Simulation summary

Crystal & Case & Method & Remark & Result \\
\hline
a Ga vacancy with added H near the interface of Al2O3 on GaN(0001) & 3.4 Å into the GaN from interface 1, the Ga face, (0001), of GaN against Al2O3 & HSE06 & one site in one model; this method missed its lab check & defect transition level (-1/-2) above EV of GaN 1.85 eV \\
Se_N at an interfacial N dangling bond with three Ga back-bonds in Si3N4 on the polar faces of GaN & 1.0 Å inside GaN from interface 2, Si3N4/GaN on the (000-1) N face & r²SCAN & one site in one model; the same calculation in HSE06 missed its lab check & defect transition level (+2/+1) above EV of GaN 0.18 eV; defect transition level (+1/0) above EV of GaN 0.56 eV \\